At the DFT-PBEsol level, AuPb4 (#68) shows a volume of 28.2 Å³/atom.
At the DFT-PBE level, LiCoAs (#129) shows a volume of 14.3 Å³/atom.
According to DFT-PBE, Ga6P3SbAs2 (C2) has a volume of 23.2 Å³/atom.
According to DFT-PBEsol, PtFeCo6 (Fm-3m) has a volume of 11.2 Å³/atom.